Computed values

SmPS₄ in No. 142 / r2SCAN / ΔE(VB1–VB2) 0.00 eV